DFT results

When BaMg4Ge2Si (space group P4/mmm, tetragonal) is calculated with r²SCAN+SOC, the density of states within about 0.2 eV of the Fermi energy is 0.120 states/eV per atom.
We ran optPBE-vdW on CO2 (space group R-3c, rhombohedral) and found that its frequency of the lowest Γ-point optical mode (negative values denote imaginary frequencies) is 28.57 1/cm.
When Mg3BN3 (space group P4/mmm) (-2.4% uniaxial strain along [001]) is calculated with r2SCAN (remark: doubtful), the κL,c(300 K) is 9.223 W/m·K.
When MgZnSe2 (space group P-4m2, tetragonal) (pressurized to 6 GPa) is calculated with PET-OMat-S (machine-learned potential), the average volume per atom is 22.9 Å3/atom.
We ran HSE06 on LaScO3 (space group Imma) and found that its frequency of the lowest Γ-point optical mode (negative values denote imaginary frequencies) is 72.59 1/cm.
When CaIn4BiSb (space group Cm, monoclinic) is calculated with r2SCAN (remark: doubtful: it relaxed to a cell whose proportions differ from the given one's by over 8%), the density of states within about 0.4 eV of the Fermi energy is 0.468 states/eV per atom, the modulus of rigidity (Hill average) is 10.05 GPa, the Hill Young's modulus EH is 27.56 GPa, the highest Γ-point phonon frequency of the simulation cell is 172.5 1/cm, the enthalpy of mixing ΔH_mix from the C2/m end members CaIn4Bi2 and CaIn4Sb2 is 3.406 meV atom⁻¹ and the Poisson's ratio (Hill) is 0.372.
We ran HSE06 on Sr2CaIn2As4 (space group C2/m) and found that its Sr–neighbour distance averaged over the 5 closest atoms is 3.138 Å and its Ca–neighbour distance averaged over the 5 closest atoms is 3.087 Å.
When PtCu2Al (space group F-43m) is calculated with BEEF-vdW, the average volume per atom is 13.7 Å3/atom.